Q: What does MACE-MPA-0 (machine-learned potential) give for Al1 Cr1 N2 Ti4 (P6̄m2, hexagonal)?
A: The bulk modulus is 154 GPa.